Calculated properties

At the r2SCAN+rVV10 level, CsAs2Se4 (P-1) shows an electron mass (at 28° from [01−1]) of 0.52 m_e, an electron mass (at 20° from [1−1−1]) of 0.74 m_e and an electron mass (at 15° from [111]) of 1.9 m_e.